Simulation summary

[LAK on r2SCAN geometries] amorphous In-Ga oxide (In:Ga = 1:2), O atom (bonded to 1 In and 2 Ga; 3.19 Å from the defect) at an O vacancy (charge 0; the missing O was bonded to 2 Ga; nearest metals Ga at 1.6 Å, Ga at 1.7 Å, Ga at 2.6 Å, In at 3.3 Å and In at 3.5 Å) (remark: such values missed their lab check; a learned potential made the glass): NQCC C_Q for ¹⁷O = 4.83 MHz
[HSE06 on r2SCAN geometries] amorphous multicomponent oxide with In, Ga and Zn cations in a mole ratio of 1:1:4, O atom (bonded to 1 Ga and 3 Zn; 2.71 Å from the defect) at an O vacancy with one H 2.1 Å away (charge -1; as H on metal; the missing O was bonded to 1 Ga and 2 Zn; the metals nearest to the vacant site are Ga at 1.5 Å, Zn at 1.6 Å, Zn at 1.9 Å, Ga at 3.3 Å and Zn at 3.4 Å) (remark: such values missed their lab check; a learned potential made the glass; it may ionize in a larger cell; metals trap two of the electrons, and in HSE06 such forms are almost never as stable as charge +1): NQCC C_Q for ¹⁷O = 2.06 MHz
[LAK on r2SCAN geometries] amorphous In-Zn oxide (In:Zn = 2:1), O atom (bonded to 4 In at 2.06 to 2.34 Å), defect-free, quenched sample 7 (remark: such values missed their lab check; a learned potential made the glass; the sign means little, as η is near 1): NQCC C_Q for ¹⁷O = -2.02 MHz
[HSE06 on r2SCAN geometries] amorphous ternary oxide containing gallium and zinc in a mole ratio of 1 to 2, O atom (bonded to 2 Ga and 1 Zn; 2.57 Å from the defect) at interstitial H (charge -1; as H on metal; nearest metals Zn at 1.7 Å, Zn at 1.7 Å, Zn at 2.6 Å, Ga at 2.7 Å and Zn at 2.7 Å) (remark: such values missed their lab check; a learned potential made the glass; usually not the lowest form at this charge): NQCC C_Q for ¹⁷O = 5.92 MHz
[HSE06 on r2SCAN geometries] amorphous ternary oxide containing gallium and zinc in a mole ratio of 5 to 1, O atom (bonded to 2 Ga and 1 Zn; 2.65 Å from the defect) at interstitial H (charge -1; as a hydroxyl; nearest metals Zn at 2.5 Å, Ga at 2.5 Å, Zn at 2.6 Å, Ga at 2.8 Å and Ga at 3.0 Å) (remark: such values missed their lab check; a learned potential made the glass; metals trap two of the electrons): NQCC C_Q for ¹⁷O = 5.69 MHz
[LAK on r2SCAN geometries] amorphous multicomponent oxide with In, Ga and Zn cations in a mole ratio of 3:2:1, O atom (bonded to 1 In and 2 Ga at 1.78 to 2.09 Å), defect-free, quenched sample 8 (remark: such values missed their lab check; a learned potential made the glass): NQCC C_Q for ¹⁷O = 4.59 MHz
[HSE06 on r2SCAN geometries] amorphous ternary oxide containing indium and gallium in a mole ratio of 2 to 1, O atom (bonded to 3 In and 1 Ga; to 2 In and 1 Ga without the defect; 2.74 Å from the defect) at an O vacancy with one H 2.6 Å away (charge -1; as H on metal; the missing O was bonded to 2 In and 1 Ga; the metals nearest to the vacant site are In at 1.4 Å, In at 1.9 Å, Ga at 2.2 Å, In at 3.4 Å and In at 3.4 Å) (remark: such values missed their lab check; a learned potential made the glass; metals trap two of the electrons, and in HSE06 such forms are almost never as stable as charge +1; the sign means little, as η is near 1): NQCC C_Q for ¹⁷O = 2.87 MHz
[HSE06 on r2SCAN geometries] amorphous In-Ga oxide (In:Ga = 3:1), O atom (bonded to 4 In; 2.82 Å from the defect) at an O vacancy holding two H (charge +2; as one H on metal and a hydroxyl; the missing O was bonded to 4 In; nearest metals In at 2.2 Å, In at 2.2 Å, In at 2.2 Å, In at 2.7 Å and In at 3.8 Å) (remark: such values missed their lab check; a learned potential made the glass): NQCC C_Q for ¹⁷O = -3.40 MHz